Computed values

Compound, Space group, Theory, Remark, Result
Zn2Si2SbAs3, C2, r2SCAN+SOC, "The undoped crystal's own electrons and holes change the coefficient by 10 μV/K or more up to 10¹⁸ per cm³ at 900 K, and the second set's often at heavier doping and lower temperature too. Those values hang on the gap, and on giving electrons and holes the same relaxation time. r2SCAN usually makes a gap too narrow. HSE06 gives these bands a gap of 1.29 eV", intrinsic thermopower along the most conductive direction at 600 K -310 μV/K; intrinsic thermopower along the most conductive direction at 900 K -205 μV/K; 600 K undoped thermopower along the axis of second-highest σ -322 μV/K; 900 K undoped thermopower along the axis of second-highest σ -215 μV/K; undoped Seebeck coefficient along the third-best conducting direction at 600 K -104 μV/K; undoped Seebeck coefficient along the third-best conducting direction at 900 K -66 μV/K
ε-InSe, P-6m2, r2SCAN+SOC, "The undoped crystal's own electrons and holes change the coefficient by 10 μV/K or more up to 10¹⁸ per cm³ at 900 K, and the second set's often at heavier doping and lower temperature too. Those values hang on the gap, and on giving electrons and holes the same relaxation time. r2SCAN usually makes a gap too narrow. HSE06 gives these bands a gap of 1.13 eV", intrinsic S at 600 K -294 μV/K; intrinsic S at 900 K -214 μV/K